HfSeTe, 2D sheet, in-plane ε$_{xx}$ = ε$_{yy}$ = +6% / DFT (PBEsol) / energy relative to the unstrained structure 54.34 meV atom⁻¹ / mean in-plane stress (σ$_{xx}$ + σ$_{yy}$)/2 (negative in compression) 3.270 N/m